Formula, Space group, Method, Birefringence, Refractive index, experiment
GaSe, Pnnm, "r2SCANh, of the electrons alone, at long wavelengths", 0.088, 2.665, "GaSe (hexagonal, P-6m2): size of the birefringence = 0.34 (approximate); GaSe (phase not stated): refractive index = 2.6 (mid-infrared)"
hafnium titanium oxide (HfTiO4), I4_1/amd, "r2SCAN, of the electrons alone, at long wavelengths", 0.177, 2.152, "HfTiO4 (orthorhombic, Pbcn): refractive index = 2.2 (film, at 550 nm, annealed, XPS Hf:Ti 0.38:0.62)"
thulium yttrium actinium oxide (TmY7Ac8O24), P-1, "r2SCAN, of the electrons alone, at long wavelengths", 0.038, 2.033, -
TiGeO4, Cmmm, "r2SCAN, of the electrons alone, at long wavelengths", 0.267, 2.319, -